{"formula": "GaThSe3", "sg": "No. 148", "xc": "r²SCAN+D4", "elastic shear modulus [GPa]": 12, "Young's modulus E [GPa]": 31}
{"formula": "BaLa3S4", "sg": "No. 194", "case": "neutral S monovacancy (VS), under sulfur-rich conditions", "xc": "r²SCAN+rVV10", "defect formation energy [eV]": 5.4}
{"formula": "Hf4N5", "sg": "No. 87", "xc": "DFT (r2SCAN)", "elastic shear modulus [GPa]": 150, "Young's modulus E [GPa]": 369}
{"formula": "LiBaSr2CuSc2O5Te2", "sg": "No. 119", "xc": "DFT (r2SCAN)", "bulk modulus B_0 [GPa]": 81}
{"formula": "CdZnO2", "sg": "Pna21", "case": "(210) surface", "xc": "DFT (r2SCAN)", "surface energy γ [J/m2]": 1.0}
{"formula": "Sc5ZrN4", "sg": "No. 10", "xc": "r²SCAN+rVV10", "cell volume per atom [Å^3/atom]": 14}
{"formula": "ordered Na0.5Li0.5BiTeSe", "sg": "No. 166", "xc": "r²SCAN+rVV10", "density [g/cc]": 6.39, "energy relative to competing phases [meV/atom]": 36, "E_coh per atom [eV/atom]": 3.00}
{"formula": "CuMgTeSe3O10", "sg": "No. 1", "xc": "r²SCAN+U+rVV10", "calculated band-gap energy [eV]": 2.2}
{"formula": "In3TeSe3", "sg": "No. 148", "xc": "r²SCAN+rVV10", "bulk modulus B_0 [GPa]": 32}
{"formula": "Mg3Ag8Be", "sg": "No. 38", "xc": "DFT-PBEsol", "E_f [eV/atom]": -0.1}
{"formula": "(10-13) Zr4MoC4N surface", "sg": "No. 194", "xc": "DFT (r2SCAN)", "remark": "perhaps lowered by a distortion", "surface energy γ [J/m2]": 2.6}
{"formula": "Ni7FeO8", "sg": "Fm-3m", "xc": "r²SCANh", "cell volume per atom [Å^3/atom]": 9}
{"formula": "Ca7CuZn8O16", "sg": "P21", "xc": "r²SCANh", "E_f [eV/atom]": -2.2}
{"formula": "(20-1) CuScS2 surface", "sg": "No. 12", "xc": "DFT (r2SCAN)", "surface energy γ [J/m2]": 0.4}
{"formula": "KCuTiS3", "sg": "Cmcm", "case": "(130) surface", "xc": "DFT (r2SCAN)", "E_vac − E_VBM [eV]": 4.5}
{"formula": "(010) Al5SnAs3Te surface", "sg": "No. 8", "xc": "DFT (r2SCAN)", "non-dissociative NH3 adsorption energy with the r2SCAN functional [eV]": -1.68}
{"formula": "Cs2Nb5O8", "sg": "P4/mmm", "case": "(001) surface", "xc": "DFT (r2SCAN)", "WF [eV]": 1.7}
{"formula": "BiCu12Cd5InGe5Te24", "sg": "C2", "xc": "HSEsol", "magnetic moment [μB per atom]": 0.0}
{"formula": "CsKBa4O5", "sg": "No. 10", "xc": "r²SCAN+rVV10", "elastic shear modulus [GPa]": 17, "Young's modulus E [GPa]": 44}
{"formula": "LuCoSi", "sg": "No. 62", "xc": "DFT (r2SCAN)", "elastic shear modulus [GPa]": 76, "Young's modulus E [GPa]": 189}
{"formula": "Be2BPN4", "sg": "No. 31", "xc": "r²SCAN+rVV10", "magnetic moment [μB per atom]": 0.0}
{"formula": "Zn2TeSe", "sg": "R3m", "xc": "r²SCAN+rVV10", "bulk modulus B_0 [GPa]": 58}
{"formula": "GaTaN2", "sg": "R3m", "xc": "hybrid DFT (HSE06)", "calculated E_g (direct) [eV]": 1.67, "calculated electronic band gap E_g with SOC included [eV]": 0.58}
{"formula": "Pt5Sn2", "sg": "P4/mmm", "case": "(102) surface", "xc": "DFT (r2SCAN)", "remark": "perhaps lowered by a distortion", "surface energy γ [J/m2]": 1.5}
{"formula": "Ga2Mo6N9", "sg": "P-62m", "xc": "DFT (r2SCAN)", "E_f [eV/atom]": -0.5}
{"formula": "Cu3Ga7Al4(NH3)4Te2Se16", "sg": "No. 5", "xc": "rev-vdW-DF2", "E_f [eV/atom]": -0.5}
{"formula": "Cu6GeSi2S9", "sg": "No. 9", "xc": "hybrid DFT (HSE06)", "calculated electronic band gap E_g with SOC included [eV]": 1.74}
{"formula": "Na2ScGaSe4", "sg": "No. 10", "case": "elements: metals", "xc": "hybrid DFT (HSE06)", "lowest energy change on exchanging the positions of two dissimilar atoms [eV]": 1.08}
{"formula": "NaTa3N4", "sg": "No. 164", "xc": "r²SCAN+rVV10", "E_f [eV/atom]": -1.1}
{"formula": "Sc5Ir4Ga", "sg": "No. 65", "xc": "DFT (r2SCAN)", "bulk modulus B_0 [GPa]": 157}
{"formula": "Mg8TiMo15O32", "sg": "C2/m", "xc": "r²SCAN+U", "bulk modulus B_0 [GPa]": 158}
{"formula": "TcSi22O44(PO4)", "sg": "C2", "xc": "DFT (r2SCAN)", "cell volume per atom [Å^3/atom]": 13}